DFT results

When Ce1 Cs2 O3 in Cmc21 is calculated with r2SCAN, the D_calc is 5.22 g/cc, the energy above the convex hull of competing phases is -37 meV/atom and the atomisation energy per atom is 4.83 eV/atom.
We ran r2SCAN on C2 Cl5 Gd4 in Immm and found that its D_calc is 5.70 g/cc, its energy above the convex hull of competing phases is 9 meV/atom, its atomisation energy per atom is 5.29 eV/atom and its DOS at the Fermi level is 0.09 per eV per atom.
When Cu1 Nb2 Te4 in P21/m is calculated with r²SCAN+rVV10, the D_calc is 7.40 g/cc, the energy above the convex hull of competing phases is 16 meV/atom, the atomisation energy per atom is 4.41 eV/atom and the DOS at the Fermi level is 0.42 per eV per atom.
We ran r2SCAN on O3 Pb1 Tc1 in Fd-3m and found that its D_calc is 8.41 g/cc, its energy above the convex hull of competing phases is 35 meV/atom, its atomisation energy per atom is 5.00 eV/atom and its DOS at the Fermi level is 0.20 per eV per atom.
Measurements on BaB4O7 (monoclinic, P21/c) find a density of 3.57 g/cm³ (single crystal). When β-BaB4O7 is calculated with r2SCAN, the D_calc is 4.55 g/cc, the energy above the convex hull of competing phases is -13 meV/atom and the atomisation energy per atom is 6.70 eV/atom.
We ran r²SCAN+rVV10 on Na2Mn2S3 in C2/c and found that its D_calc is 2.89 g/cc, its energy above the convex hull of competing phases is -22 meV/atom and its atomisation energy per atom is 3.87 eV/atom.
We ran r2SCAN on Ni1 U1 Zn1 in P-62m and found that its D_calc is 11.86 g/cc, its energy above the convex hull of competing phases is 47 meV/atom, its atomisation energy per atom is 4.06 eV/atom and its DOS at the Fermi level is 0.63 per eV per atom.
When KLaTiO4 in P4/nmm is calculated with r²SCAN+rVV10, the D_calc is 4.91 g/cc, the energy above the convex hull of competing phases is -23 meV/atom and the atomisation energy per atom is 6.38 eV/atom.
We ran r²SCAN+U on quadruple perovskite NdCu3Fe4O12 and found that its D_calc is 6.14 g/cc and its energy above the convex hull of competing phases is 21 meV/atom.
We ran r2SCAN on HfTe in P-6m2 and found that its D_calc is 10.84 g/cc, its energy above the convex hull of competing phases is 42 meV/atom, its atomisation energy per atom is 5.08 eV/atom and its DOS at the Fermi level is 0.09 per eV per atom.
When Al3 N4 Y1 in Cm is calculated with r2SCAN, the D_calc is 3.84 g/cc, the energy above the convex hull of competing phases is 276 meV/atom and the atomisation energy per atom is 5.69 eV/atom.
When Ge40 N1 Sc30 in Amm2 (ISPIN = 1) is calculated with r2SCAN, the D_calc is 5.30 g/cc, the atomisation energy per atom is 4.68 eV/atom and the DOS at the Fermi level is 0.304 per eV per atom.
Measurements on NiSi (orthorhombic, Pnma) find a density of 5.92 g/cm³ (theoretical density). We ran r2SCAN on B2 NiSi in Pm-3m and found that its D_calc is 6.57 g/cc, its energy above the convex hull of competing phases is 239 meV/atom, its atomisation energy per atom is 4.90 eV/atom and its DOS at the Fermi level is 0.21 per eV per atom.
When LiSi2N3 in Cmc21 is calculated with r²SCAN+rVV10, the D_calc is 3.02 g/cc, the energy above the convex hull of competing phases is -110 meV/atom and the atomisation energy per atom is 5.65 eV/atom.
We ran r2SCAN on Mn1 O4 Se5 Th4 in C2/m and found that its D_calc is 7.83 g/cc, its energy above the convex hull of competing phases is 113 meV/atom and its atomisation energy per atom is 6.43 eV/atom.
We ran r2SCAN on Cu1 K2 P1 in Cmcm and found that its D_calc is 2.76 g/cc, its energy above the convex hull of competing phases is -28 meV/atom and its atomisation energy per atom is 2.68 eV/atom.
We ran r2SCAN on Y2PS in R-3m and found that its D_calc is 4.53 g/cc, its energy above the convex hull of competing phases is -5 meV/atom, its atomisation energy per atom is 5.79 eV/atom and its DOS at the Fermi level is 0.31 per eV per atom.
When Li1 O3 Rb1 Zn2 in P42/mnm is calculated with r²SCAN+rVV10, the D_calc is 5.03 g/cc, the energy above the convex hull of competing phases is -15 meV/atom and the atomisation energy per atom is 3.78 eV/atom.
When Zn8In7GaP8S8 in R3m is calculated with B3LYP, the D_calc is 4.16 g/cc and the energy above the convex hull of competing phases is 57 meV/atom.
When Li3 Na1 O4 Si1 in I4/m is calculated with r2SCAN, the D_calc is 2.52 g/cc, the energy above the convex hull of competing phases is 12 meV/atom and the atomisation energy per atom is 4.93 eV/atom.
When Ta11Ir4 in P42/mnm is calculated with r2SCAN, the D_calc is 18.00 g/cc, the energy above the convex hull of competing phases is 31 meV/atom, the atomisation energy per atom is 8.25 eV/atom and the DOS at the Fermi level is 0.54 per eV per atom.
When Br3 Cd1 In1 in Pnma is calculated with r2SCAN, the D_calc is 5.01 g/cc, the energy above the convex hull of competing phases is 0 meV/atom and the atomisation energy per atom is 2.43 eV/atom.
Measurements on Au1 Sn2 (Pbca) find a density of 10.168 g/cm³ (296.9 K, specific gravity of alloy at this composition). When Au1 Sn2 in Pa-3 is calculated with r²SCAN+rVV10, the D_calc is 9.73 g/cc, the energy above the convex hull of competing phases is 36 meV/atom, the atomisation energy per atom is 3.65 eV/atom and the DOS at the Fermi level is 0.60 per eV per atom.
When Ga3 Nd1 Zn1 in I4mm is calculated with r2SCAN, the D_calc is 7.26 g/cc, the energy above the convex hull of competing phases is 11 meV/atom and the DOS at the Fermi level is 0.17 per eV per atom.
When Al3 Ta1 Ti4 in I4/mcm is calculated with r2SCAN, the D_calc is 5.55 g/cc, the energy above the convex hull of competing phases is 55 meV/atom, the atomisation energy per atom is 5.00 eV/atom and the DOS at the Fermi level is 0.66 per eV per atom.
When Y2Be2FeSi2O10 (P21/c) is measured, the density is 4.25 g/cm³ (gadolinite-(Y)). When gadolinite (Y2Be2FeSi2O10) is calculated with r2SCAN, the D_calc is 4.40 g/cc, the energy above the convex hull of competing phases is -8 meV/atom and the atomisation energy per atom is 6.57 eV/atom.
We ran r2SCAN on Al1 Tc3 Y2 in R-3m and found that its D_calc is 7.48 g/cc, its energy above the convex hull of competing phases is -35 meV/atom, its atomisation energy per atom is 5.45 eV/atom and its DOS at the Fermi level is 0.62 per eV per atom.
When Ge2 Pd8 Te1 in C2/m is calculated with r2SCAN, the D_calc is 10.64 g/cc, the energy above the convex hull of competing phases is 9 meV/atom, the atomisation energy per atom is 4.29 eV/atom and the DOS at the Fermi level is 0.33 per eV per atom.
We ran r²SCAN+rVV10 on Ba1 Pd2 Sb2 in I4/mmm and found that its D_calc is 8.02 g/cc, its energy above the convex hull of competing phases is 12 meV/atom, its atomisation energy per atom is 4.20 eV/atom and its DOS at the Fermi level is 0.39 per eV per atom.
We ran r2SCAN on LiLaNi2Pb2 in P-3m1 (no spin) and found that its D_calc is 9.02 g/cc, its atomisation energy per atom is 3.71 eV/atom and its DOS at the Fermi level is 0.683 per eV per atom.
Experiment gives La2Ti2O7 (monoclinic layered perovskite, P21) a density of 5.78 g/cm³ (theoretical density from unit cell). When La2Ti2O7 in Cmc21 is calculated with r2SCAN, the D_calc is 5.78 g/cc, the energy above the convex hull of competing phases is 7 meV/atom and the atomisation energy per atom is 7.00 eV/atom.
We ran r2SCAN on Cu2 Ga1 Ti1 in Fm-3m and found that its D_calc is 7.67 g/cc, its energy above the convex hull of competing phases is 19 meV/atom, its atomisation energy per atom is 4.09 eV/atom and its DOS at the Fermi level is 0.39 per eV per atom.